DFT results

dissociation of gaseous (InBr3)2 into its monomers by ωB97M-V//ωB97X-D3(BJ) (remark: not checked against measurements) → bond dissociation energy at 0 K 1.18 eV